Calculated properties

bixbyite In2O3 [#206], N substituting for O, net spin 2 μB at charge +3 and 1 μB at charge +2 by DD-r2SCAN → mass-weighted structural difference ΔQ = (Σ mi ΔR_i²)^½ between charge states +3 and +2 3.68 amu^½ Å, maximum ionic displacement between the +3 and +2 charge states 0.25 angstrom
the aqueous cleavage of the Si-Si bond of Si(SiH3)F2-SiH3 (a cluster model of silicon) by OH⁻, no further explicit waters, etchant at 1 mol/L, associative path by LC-ωPBE-D3(BJ)/SMD//B3LYP-D4 (remark: this method missed its lab check; no saddle was found, so a constrained structure stands in for it; with so few waters the separated reactants lie too high, so the etchant seems too reactive) → relative Gibbs energy of TS1 (Si-O formation, 25 °C, separated reactants taken as zero) 22.3 kJ/mol
gaseous Rh(acac)(C2H4)2, name: (acetylacetonato)bis(ethylene)rhodium by G0W0@ωB97X-D3(BJ)//ωB97X-D3(BJ) (remark: not checked against measurements) → vertical ionization energy from occupied level 25 (counted from the HOMO, degenerate levels as one) 19.0 eV, vertical ionization energy from occupied level 26 (counted from the HOMO, degenerate levels as one) 19.2 eV, vertical ionization energy from occupied level 27 (counted from the HOMO, degenerate levels as one) 19.4 eV, vertical ionization energy from occupied level 28 (counted from the HOMO, degenerate levels as one) 22.5 eV, vertical ionization energy from occupied level 29 (counted from the HOMO, degenerate levels as one) 23.9 eV, vertical ionization energy from occupied level 30 (counted from the HOMO, degenerate levels as one) 24.5 eV
β-Si3N4(0001) surface terminated with 6.0 NH2 and 6.0 NH per nm², band of the bend of NH bonded to two Si (the highest in wavenumber of 3 such; one mode per cell) at the reacting site after the step N-H* + HfI4 → N-HfI3* + HI, 1.5 nm² cell by PBEsol (remark: such values missed their lab check in r2SCAN+rVV10; the product may have lower forms) → band position (harmonic approximation) 1264 cm^-1
amorphous indium zinc oxide with an atomic In:Zn ratio of 1:3, Zn atom (bonded to 4 O; 3.84 Å from the defect) at an O vacancy (charge 0; the missing O was bonded to 1 In and 3 Zn; nearest metals In at 1.7 Å, Zn at 1.8 Å, Zn at 2.1 Å, Zn at 2.5 Å and In at 3.3 Å) by HSE06 on r2SCAN geometries (remark: such values missed their lab check; a learned potential made the glass; it may ionize in a larger cell) → ⁶⁷Zn quadrupole coupling constant (C_Q) 11.8 MHz
elementary step HCOOH* → COOH* + H* on Rh(111) precovered with 1.9 cyclopentadienyl groups per nm², 1.57 nm² cell by RPBE//rev-vdW-DF2 (remark: the clean surface's cell may differ in width; the clean surface's value is doubtful) → difference in gas-referenced transition-state energy between the covered and clean surfaces (covered − clean) 0.11 eV
CF2/AlN(10-10)-(OH,H) with one OH on every top Al and one H on every top N, coverage 1.08 per nm², reacted: CHOF2 (with OH from the surface, on Al) by HSE06-D3//r2SCAN+rVV10 (remark: not checked against measurements; the surface is metastable, as it has a lower form; other products may be lower) → reactive adsorption energy E_ads vs. gas-phase adsorbate (more negative = stronger binding) -1.48 eV
In-Ga-Zn oxide (amorphous, 1:3:6 metal atomic ratio), O atom (neighbours Zn at 1.90 Å (which has 4 O), Zn at 1.92 Å (4 O), Zn at 1.96 Å (4 O), Zn at 2.34 Å (4 O); 2.35 Å from the defect) at an O vacancy (charge 0; the missing O was bonded to 1 Ga and 3 Zn; nearest metals Zn at 1.5 Å, Ga at 1.6 Å, Zn at 2.0 Å, Zn at 2.7 Å and Zn at 3.5 Å) by LAK on r2SCAN geometries (remark: such values missed their lab check; a learned potential made the glass) → C_Q(¹⁷O) 1.65 MHz, electric field gradient asymmetry parameter 0.49
polar orthorhombic (Pca21) HfO2 with Al on 3.12% of the cation sites and P on 3.12% of the cation sites, stress-free, one quasi-random Hf30AlPO64 cell, uniform polarization reversal with the polar and spacer layers swapping roles by LDA (remark: the same calculation in r2SCAN+rVV10 missed its lab check; a more distorted form of the stress-free polar phase is lower; another path to the same state is lower; real films switch at far lower fields) → intrinsic Ec from the steepest slope of the path (forward) 13.9 MV/cm, intrinsic coercive field for backward switching, from the steepest slope of the energy path 15.2 MV/cm
Al3GaP4 [#215], N in an interstitial position, an ordered alloy by r2SCAN with HSE06 band edges (remark: a lower state may be missing) → E_ZPL (hole capture, initial charge -1) 1.54 eV, dFC (hole capture, initial charge state -1) 0.52 eV, average vibrational quantum for hole capture by a center of charge -1 53 meV, lower-bound Huang-Rhys factor for capture of a hole by the defect with charge -1 9.8, classical NMP hole-capture barrier (initial charge state -1) 0.50 eV, emission FWHM at 300 K for hole capture in charge state -1 0.44 eV
α-cristobalite SiO2(101) with 4.9 single silanols per nm², band of the bend of CH bonded to two C and Ir (mixed with the rock of CH2 bonded to two C; the 7th highest in wavenumber of 8 such; one mode per cell) at the reacting site after the step O-H* + Ir(EtCp)(cod) → O-Ir(cod)* + EtCpH (cod = 1,5-cyclooctadiene), 1.6 nm² cell by PBEsol (remark: not checked against measurements; another conformer than in r2SCAN+rVV10; the product may have lower forms; rough, from few k-points) → IIR per cell (in-plane, x + y) 25 km/mol
bare monoclinic HfO2(001), O atom (in HO2; bonded to H and O, and to Hf of the surface; donating an H bond to O) of reacted H2O2 (split into HO2 (on Hf) and H (on O)), coverage 0.95 per nm² by r2SCAN on r2SCAN+rVV10 geometries (remark: the surface is metastable, as it has a lower form; other products may be lower; less sure, as electrons probably drifted into a level that the hole pulls down) → Bader atomic charge q(O) in the core-hole final state, hole charge counted -0.49 e, screening electrons gained by the adsorbate with the core hole (Bader count, which overstates charge transfer) 0.37
amorphous indium zinc oxide with an atomic In:Zn ratio of 1:5, Zn atom (bonded to 4 O; 2.58 Å from the defect) at interstitial H (charge +1; as a hydroxyl; nearest metals Zn at 2.2 Å, Zn at 2.3 Å, Zn at 2.4 Å, Zn at 2.5 Å and Zn at 2.6 Å) by r2SCAN (remark: such values missed their lab check; a learned potential made the glass) → ⁶⁷Zn quadrupole coupling constant (C_Q) 12.5 MHz, electric field gradient asymmetry parameter 0.65
the reaction CH2C(CH)O* → CH2C(C)O* + H* on Al/Cu-terminated η2-CuAl(001) (axes b < c < a) by harmonic transition-state theory on rev-vdW-DF2 (remark: this method missed its lab check on barriers) → base-10 logarithm of the forward reaction rate constant in s⁻¹ at 200 °C -0.6, base-10 logarithm of the forward reaction rate constant in s⁻¹ at 300 °C 1.8, base-10 logarithm of the forward reaction rate constant in s⁻¹ at 400 °C 3.5, log10 of the site-normalized backward rate constant in s⁻¹ at unit coverages, 300 °C 5.2
amorphous gallium zinc oxide with an atomic Ga:Zn ratio of 1:5, O atom (bonded to 1 Ga and 2 Zn; 3.93 Å from the defect) at interstitial H (charge +1; as a hydroxyl; nearest metals Zn at 2.4 Å, Zn at 2.5 Å, Zn at 2.6 Å, Zn at 2.6 Å and Ga at 2.8 Å) by LAK on r2SCAN geometries (remark: such values missed their lab check; a learned potential made the glass) → C_Q(¹⁷O) -3.72 MHz
an O vacancy holding one H in amorphous In-W-Zn oxide (In:W:Zn = 3:1:2), 12 sampled sites that can trap electrons, Fermi level at the conduction band minimum by HSE06 (remark: a learned potential made the glass; not checked against measurements; single trapped electrons weren't searched, and may be lower in hybrids) → fraction of sites with stable charge state +1 58 %, fraction of sites with stable charge state -1 42 %
hexagonal La2O3, Al substituting for La paired with Zr substituting for La, charge +1, atom: Al with 4 O at 1.77 to 1.81 Å, part of the defect by HSE06 ΔSCF on r2SCAN geometries (remark: such values missed their lab check, which had only other elements) → Al 2p core-level shift with respect to Al_La in the 0 charge state 0.03 eV
tetragonal (P42/nmc) ZrO2 with Al on 6.25% of the cation sites and Ta on 6.25% of the cation sites, clamped to the polar phase's (001) plane at 0% biaxial strain, in its own lowest orientation, one quasi-random Zr28Al2Ta2O64 cell by PBEsol (remark: the same calculation in r2SCAN+rVV10 missed its lab check) → ΔE vs. polar Pca21 film 8.8 meV per formula unit
hydroxyl-terminated wurtzite ZnO(0001) with bridging OH at a surface density of 5.6 nm⁻², surface Zn atom (bonded to 4 O; 1.3 Å below the adsorbate-free surface's top heavy atom; one of 2 alike) beside intact adsorbed Cl2, coverage 0.92 per nm² by r2SCAN ΔSCF on r2SCAN+rVV10 geometries (remark: its lab check passed, but had no case like this; the slab has an unscreened polarization field; partly dissociated, with a bond stretched by over 18%; the slab's own field lowers the top's lines by roughly 0.2 eV against the substrate's; at best metastable, as a reacted form is lower; a bond of the surface opens) → Zn 2p3/2 core-level shift with respect to the substrate line 0.63 eV, initial-state Zn 2p3/2 chemical shift referenced to the substrate signal 0.39 eV
bare Co(0001) surface, reaction SiCl4 → SiCl3* + Cl* (dissociative adsorption), 0.84 nm² cell by r2SCAN+rVV10 (remark: this method missed its lab check on barriers) → activation energy with respect to the adsorbed reactant 0.44 eV, transition state energy with respect to the isolated reactants -0.10 eV, effective energy barrier (largest climb from any state to any later state on the path) 0.44 eV
amorphous gallium zinc oxide with an atomic Ga:Zn ratio of 1:1, 36 Zn atoms, defect-free, quenched sample 7 by r2SCAN (remark: not checked against measurements; a learned potential made the glass) → average initial-state Zn 1s binding energy shift of the 30 atoms coordinated by 4 O, relative to the average over all Zn atoms 0.02 eV, average initial-state Zn 1s binding energy shift of the 6 atoms coordinated by 5 O, relative to the average over all Zn atoms -0.08 eV
reaction 31 Ni(CH2CHCH2)2(g) + 6 Si2Cl6(g) + 18 H2(g) → Ni31Si12(s) + 31 CH3CHCH2(g) + 31 CH2CCH2(g) + 36 HCl(g) by optB88-vdW//rev-vdW-DF2 (remark: this method missed its lab check, putting depositions too far uphill) → reaction energy without zero-point or thermal corrections 14.69 eV, reaction free energy at 200 °C with each gas at 1 bar -22.62 eV, reaction free energy at 300 °C with each gas at 1 bar -29.97 eV, reaction free energy at 400 °C with each gas at 1 bar -37.21 eV
GaN, P substituting for N paired with S substituting for N, charge +1, atom: S with 4 Ga at 2.23 to 2.27 Å, part of the defect by r2SCAN → net Bader charge on S in the ground state -1.01 e
solid Sn(C5H8NS2)(tBu)2Cl (C5H8NS2 has SMILES S=C([S-])N1CCCC1), molecular crystal, space group P21/c, 8 formula units per primitive cell, an ordered model of a disordered crystal by r2SCAN+rVV10//rev-vdW-DF2 (remark: the same calculation in rev-vdW-DF2 missed its lab check on differences between like compounds) → ΔE_sub (static, no vibrations) 137.8 kJ/mol, heat of sublimation at 298 K (approximated as static energy − 2RT) 132.8 kJ/mol